ThAu2Sn [Fm-3m] was studied in DFT-PBE, where its density equals 13.22 g/cm³, its energy above competing phases equals -58 meV/atom, its cohesive energy equals 4.54 eV/atom and its states at Fermi level equals 0.35 per eV per atom. Within r2SCAN+D4, GeS [No. 1] is found to have a density of 4.01 g/cm³. Experimentally, GeS (amorphous) has a density of 3.31 g/cm³ (freshly precipitated powder). Within DFT-PBEsol, NbCd3 [No. 221] is found to have a density of 9.43 g/cm³ and a states at Fermi level of 0.40 per eV per atom. Within r2SCAN+rVV10, monoclinic Cu2SiS3 [Cc] is found to have a density of 4.04 g/cm³, an energy above competing phases of 3 meV/atom and a cohesive energy of 4.27 eV/atom. Experimentally, it has a density of 3.63 g/cm³ (low-temperature). Within DFT-PBE, CsLiIr4Ge4 [No. 123] is found to have a density of 9.25 g/cm³, an energy above competing phases of -11 meV/atom, a cohesive energy of 5.00 eV/atom and a states at Fermi level of 0.16 per eV per atom. Within DFT-r2SCAN, scheelite-type BaWO4 [No. 88] is found to have a density of 6.33 g/cm³, an energy above competing phases of -91 meV/atom and a cohesive energy of 6.44 eV/atom. Experiment gives BaWO4 (I41/a) a density of 6.4 g/cm³ (tetragonal). Within DFT-r2SCAN, RbIO3 [No. 160] is found to have a density of 4.62 g/cm³, an energy above competing phases of -115 meV/atom and a cohesive energy of 3.11 eV/atom. Experimentally, it has a density of 4.471 g/cm³ (305 K). Within r2SCAN+rVV10, ThGeS [No. 164] (no spin) is found to have a density of 7.18 g/cm³, a cohesive energy of 5.80 eV/atom and a states at Fermi level of 0.239 per eV per atom. When ThGeS (tetragonal, P4/nmm) is measured, the density is 8.32 g/cm³ (powder, directly measured density). Within DFT-r2SCAN, RaBaO2 [P4/mmm] is found to have a density of 7.31 g/cm³, an energy above competing phases of 11 meV/atom and a cohesive energy of 4.93 eV/atom. Within DFT-r2SCAN, Gd3Y2Pt2Pb [Fmm2] is found to have a density of 9.69 g/cm³, an energy above competing phases of 8 meV/atom, a cohesive energy of 5.24 eV/atom and a states at Fermi level of 0.84 per eV per atom. Within DFT-r2SCAN, Nd6Cu2Al10H [No. 174] (no spin) is found to have a density of 5.29 g/cm³ and a states at Fermi level of 0.447 per eV per atom. Within DFT-r2SCAN, Ba5Nb2O10 [No. 36] is found to have a density of 5.88 g/cm³ and a cohesive energy of 6.12 eV/atom. Within DFT-r2SCAN, K2SiO3 [Cmcm] is found to have a density of 2.59 g/cm³, an energy above competing phases of 15 meV/atom and a cohesive energy of 5.00 eV/atom. As measured, K2SiO3 (phase not stated) has a density of 2.27 g/cm³. Ta2Os [No. 129] was studied in DFT-r2SCAN, where its density equals 18.29 g/cm³, its cohesive energy equals 8.07 eV/atom and its states at Fermi level equals 0.80 per eV per atom. Within DFT-r2SCAN, Al3BAs4O16 [I-4] is found to have a density of 3.04 g/cm³, an energy above competing phases of 18 meV/atom and a cohesive energy of 5.15 eV/atom. HgBe12S13 [No. 146] was studied in DFT-HSE06, where its density equals 3.09 g/cm³.